* thermal atomic layer deposition of W on W(110) from WCl5 and (CH3)3CNH2, with WCl5 dosed first, doses: 10 Pa for 2 s then 100 Pa for 10 s, with 5 s purges: a mean-field microkinetic model on r²SCAN+rVV10//rev-vdW-DF2 (worse than guessing on published processes) (remark: this model missed its lab check; no growth of W, with solid WCl3 favoured; that may be false, as this functional puts deposition too far uphill) net GPC (W, 200 °C) 0.00 atoms/nm²